{"compound": "amorphous Al2O3 with 7.2 OH per nm²", "system": "MoO2Cl2 adsorbed on a full inhibitor layer of 1,2-ethanedithiol (bound by ethanedithiol + OH* → C2H5S2* + H2O; 2.7 per nm²), 1.11 nm² cell", "method": "transition-state theory on rev-vdW-DF2//r²SCAN+rVV10", "remark": "not checked against measurements; one patch of a glass that a learned potential made; the slab has a lower form; with estimated vibrations", "molecular desorption activation energy from the local Arrhenius slope at 400 °C [eV]": 0.82, "250 °C rate constant for desorption as the intact molecule, as log10(k/s⁻¹)": 10.7, "400 °C rate constant for desorption as the intact molecule, as log10(k/s⁻¹)": 12.5}
{"compound": "Ru (0001), bare", "system": "(2,4-dimethylpentadienyl)(ethylcyclopentadienyl)ruthenium adsorbed on a full inhibitor layer of trimethoxy(propyl)silane (bound by Si(nPr)(OMe)3 → SiC6H15O3* + ½ H2; 1.9 per nm²), less one molecule per cell,, 1.57 nm² cell", "method": "transition-state theory on rev-vdW-DF2//r²SCAN+rVV10", "remark": "not checked against measurements; with estimated vibrations", "molecular desorption activation energy from the local Arrhenius slope at 250 °C [eV]": 1.06, "150 °C rate constant for desorption as the intact molecule, as log10(k/s⁻¹)": 5.3, "250 °C rate constant for desorption as the intact molecule, as log10(k/s⁻¹)": 7.7, "350 °C rate constant for desorption as the intact molecule, as log10(k/s⁻¹)": 9.4}
{"compound": "methylated a-SiO2 representing SiOCH, with surface densities of 2.8 nm⁻² for Si-CH3 and 1.4 nm⁻² for OH", "system": "benzoic acid adsorbed, 1.45 nm² cell", "method": "transition-state theory on HSE06-D3(BJ)//r²SCAN+rVV10", "remark": "not checked against measurements; one patch of a glass that a learned potential made; the slab may have a lower form", "molecular desorption activation energy from the local Arrhenius slope at 250 °C [eV]": 0.83, "150 °C rate constant for desorption as the intact molecule, as log10(k/s⁻¹)": 8.1, "250 °C rate constant for desorption as the intact molecule, as log10(k/s⁻¹)": 10.0, "350 °C rate constant for desorption as the intact molecule, as log10(k/s⁻¹)": 11.3, "450 °C rate constant for desorption as the intact molecule, as log10(k/s⁻¹)": 12.2}
{"compound": "a-Si3N4 with 4.3 NH2/nm² and 4.3 NH/nm²", "system": "tetrakis(dimethylamido)hafnium adsorbed on a full inhibitor layer of dichlorodimethylsilane (bound by SiMe2Cl2 + H* → SiC2H6Cl* + HCl; 2.6 per nm²), 1.16 nm² cell", "method": "transition-state theory on r²SCAN+rVV10", "remark": "not checked against measurements; one patch of a glass that a learned potential made; the slab has a lower form; with estimated vibrations", "molecular desorption activation energy from the local Arrhenius slope at 250 °C [eV]": 0.65, "log10 of the attempt frequency for molecular desorption in s⁻¹ at 250 °C": 19.1, "150 °C rate constant for desorption as the intact molecule, as log10(k/s⁻¹)": 11.3, "250 °C rate constant for desorption as the intact molecule, as log10(k/s⁻¹)": 12.8}
{"compound": "W (110), bare", "system": "butylphosphonic acid adsorbed, 1.13 nm² cell", "method": "transition-state theory on r²SCAN+rVV10", "molecular desorption activation energy from the local Arrhenius slope at 250 °C [eV]": 1.98, "log10 of the attempt frequency for molecular desorption in s⁻¹ at 250 °C": 19.5, "150 °C rate constant for desorption as the intact molecule, as log10(k/s⁻¹)": -4.1, "250 °C rate constant for desorption as the intact molecule, as log10(k/s⁻¹)": 0.4, "350 °C rate constant for desorption as the intact molecule, as log10(k/s⁻¹)": 3.4, "450 °C rate constant for desorption as the intact molecule, as log10(k/s⁻¹)": 5.6}
{"compound": "amorphous TiO2 with 4.1 OH per 100 Å² of surface", "system": "tetrakis(dimethylamido)hafnium adsorbed on a full inhibitor layer of pyridine (bound by pyridine + H* → C5H6N*; 1.4 per nm²), less one molecule per cell,, 1.46 nm² cell", "method": "transition-state theory on HSE06-D3(BJ)//r²SCAN+rVV10", "remark": "not checked against measurements; one patch of a glass that a learned potential made; with estimated vibrations", "molecular desorption activation energy from the local Arrhenius slope at 250 °C [eV]": 2.30, "150 °C rate constant for desorption as the intact molecule, as log10(k/s⁻¹)": -4.4, "250 °C rate constant for desorption as the intact molecule, as log10(k/s⁻¹)": 0.8, "350 °C rate constant for desorption as the intact molecule, as log10(k/s⁻¹)": 4.4}
{"compound": "AlN(0001), with NH2 on three in four of the top Al atoms and NH3 on the rest", "system": "bis(acetylacetonato)dicarbonylruthenium adsorbed, 1.00 nm² cell", "method": "transition-state theory on HSE06-D3(BJ)//r²SCAN+rVV10", "remark": "not checked against measurements; crowded by its periodic images; the polar slab has an unscreened field", "molecular desorption activation energy from the local Arrhenius slope at 250 °C [eV]": 0.68, "150 °C rate constant for desorption as the intact molecule, as log10(k/s⁻¹)": 11.0, "250 °C rate constant for desorption as the intact molecule, as log10(k/s⁻¹)": 12.6}
{"compound": "Mo (110), bare", "system": "methanethiol adsorbed, 1.12 nm² cell", "method": "transition-state theory on r²SCAN+rVV10", "molecular desorption activation energy from the local Arrhenius slope at 250 °C [eV]": 1.70, "log10 of the attempt frequency for molecular desorption in s⁻¹ at 250 °C": 17.2, "150 °C rate constant for desorption as the intact molecule, as log10(k/s⁻¹)": -3.1, "250 °C rate constant for desorption as the intact molecule, as log10(k/s⁻¹)": 0.8, "350 °C rate constant for desorption as the intact molecule, as log10(k/s⁻¹)": 3.4, "450 °C rate constant for desorption as the intact molecule, as log10(k/s⁻¹)": 5.3}